DFT results

Task: estimate the r2SCAN+rVV10 result for a MnGa(001)/lanthanum monosulfide (100) stack.
Answer: interfacial work of separation 1.65 J m⁻², shortest distance across the interface 3.04 Å and work function difference (MnGa minus LaS) 2.70 eV

Q: What does r2SCAN+rVV10 give for a platinum diselenide (0001)/rhombohedral gallium oxide (0001) stack (remark: this method failed a lab check: work of separation)?
A: The interfacial work of separation is 0.46 J m⁻².

Q: What does r2SCAN+rVV10 give for I-42d ZnSiAs2(110) on P-4m2 AlInP2(112) [zincblende (110)], fit 3?
A: The interfacial work of separation is 1.84 J m⁻², the minimum film–substrate interatomic distance is 2.29 Å and the potential step due to the interface dipole is 0.17 eV.

Task: estimate the r2SCAN+rVV10 result for an AlB2-type yttrium disilicide (10-10)/CuAu3(100) stack.
Answer: interfacial work of separation 3.42 J m⁻², shortest distance across the interface 2.41 Å and work function difference (YSi2 minus CuAu3) -0.46 eV

Q: What does r2SCAN+rVV10 give for a cadmium telluride (110)/Ba3As2O8(01-12) stack?
A: The interfacial work of separation is 0.44 J m⁻², the shortest distance across the interface is 2.23 Å and the interfacial dipole shift is 1.07 eV.

Task: estimate the r2SCAN+rVV10 result for a copper monotelluride (001)/calcium fluoride (111) stack (remark: this method failed a lab check: work of separation).
Answer: interfacial work of separation 0.26 J m⁻²

Task: estimate the r2SCAN+rVV10 result for R-3 MnTiO3(01-12) on Pbca HfO2(011).
Answer: interfacial work of separation 1.93 J m⁻², shortest distance across the interface 1.90 Å and interfacial dipole shift -0.23 eV

Q: What does r2SCAN+rVV10 give for a zinc oxide (11-20)/lanthanum yttrium oxide (110) stack?
A: The interfacial work of separation is 1.62 J m⁻², the shortest distance across the interface is 1.91 Å and the interfacial dipole shift is 1.84 eV.